OsSi (osmium silicide) (space group #221), unsupported (111) film with a thickness of 1.78 nm, made, 21 atomic layers thick, Si-terminated top and bottom, current in the [10$\bar{1}$] direction at 300 K, site-projected within atomic spheres by r²SCAN => relative contribution of atomic layer 1 from the top (silicon) to the ballistic conductance 2.1 %, relative contribution of atomic layer 2 from the top (osmium) to the ballistic conductance 12.3 %, relative contribution of atomic layer 3 from the top (silicon) to the ballistic conductance 2.0 %, relative contribution of atomic layer 4 from the top (osmium) to the ballistic conductance 7.9 %, relative contribution of atomic layer 5 from the top (silicon) to the ballistic conductance 1.6 %, relative contribution of atomic layer 6 from the top (osmium) to the ballistic conductance 6.4 %